PBEsol predicts that neutral V_Mg (site 1 of 2) in tetragonal Mg₃Pd₁₂Ag [P4/mmm] (32-atom cell) has a density of states within about 0.4 eV of the Fermi level of 0.912 states/eV per atom.
HSE06 predicts that orthorhombic Ag₂HgSnS₂Te₂ [Fmm2] has a calculated band gap of 0.3 eV.
HSE12s predicts that Ir4Rh4Ni [I4/mmm] has a density of states within about 0.2 eV of the Fermi level of 0.871 states/eV per atom.
PET-OMat-S (machine-learned potential) predicts that the (11-20) surface of SrLaPt2As2 [P-3m1] (8.6 Å film) has a surface energy of 0.9 J/m2.
PBEsol predicts that the (110) face of cubic TaVRuAl [F4̄3m] (6.6 Å film) has a density of states within about 0.2 eV of the Fermi level of 0.864 states/eV per atom, a spin polarisation near the Fermi level of 43.81 % and a largest spin moment on one atom of 1.628 μB.
r²SCAN gives monoclinic Au₄Cu₂LiZn₂ [C2/m] a bulk modulus of 123 GPa.
PBEsol+DMFT predicts that Mn3Ge [R-3m] has a largest lasting moment of a d shell in the paramagnet of 2.821 μB and a largest instantaneous moment of a d shell of 3.190 μB.
mBEEF predicts that Tl_Ga (4-fold site) in orthorhombic Sr₂Ni₄Ga₃Sn [C222] (1 in 9) (remark: doubtful: it includes the strain energy of another functional's geometry) has a substitution energy of 0.8 eV.
GAM gives the (101̄0) face of hexagonal Ca₂Ag [P6̄2m] (21.2 Å film) (remark: doubtful: it includes the strain energy of another functional's geometry) a surface energy of 0.7 J/m2.
r2SCAN+rVV10 predicts that O_F (1-fold site) in orthorhombic palladium(IV) fluoride (PdF₄) [Fdd2] (12.5% O) has a calculated widest gap near the Fermi level of 0.463 eV and a calculated gap between filled and empty levels of 0.463 eV.
HSE06 gives the (101̄0) face of rhombohedral YSc₂Pd₄In [R3̄m] (6.7 Å film) a work function of 3.4 eV.
MACE-MPA-0 (machine-learned potential) predicts that Ru_Mn in Heusler Co₂MnGa [Fm3̄m] (1 in 8) has a substitution energy of 1.4 eV.
PET-OMat-S+D3(BJ) (machine-learned potential) gives cubic Ti₄Au₄Al₃Tl [P4̄3m] a volume of 19 Å³/atom.
r²SCAN gives the (110) face of monoclinic Ca₃Pd₄Bi₂ [C2/m] (8.4 Å film) a density of states within about 0.2 eV of the Fermi level of 0.442 states/eV per atom.
PBEsol gives rhombohedral LaPdAuIn [R3m] a formation energy of -0.7 eV/atom.
PBEsol gives Au_Zn in tetragonal Cu₄Zn₄Al [I4/mmm] (1 in 12) a density of states within about 0.4 eV of the Fermi level of 0.247 states/eV per atom.